Crystal & Space group & Case & Theory & Remark & Result \\
\hline
Cr2 Ga1 Se8 V2 (110) surface & #44 & 15.1 Å thick film & DFT-PBEsol & - & DOS within ~0.2 eV of E$_F$ 0.422 states/eV per atom; spin polarization near E$_F$ -33.84 %; largest single-site spin moment (m$_{max}$) 2.324 Bohr magnetons \\
In4GaTe5 & Immm & (010) surface, 9.2 Å film & hybrid DFT (HSE06) & doubtful & DOS within ~0.2 eV of E$_F$ 0.271 states/eV per atom \\
S5 Ta1 & #11 & two-dimensional structure, layer count 1 & mBEEF & - & DOS within ~0.2 eV of E$_F$ 0.256 states/eV per atom \\
Al5 Cu1 Ni2 & #160 & - & r2SCAN+rVV10 & - & DOS within ~0.2 eV of E$_F$ 0.394 states/eV per atom \\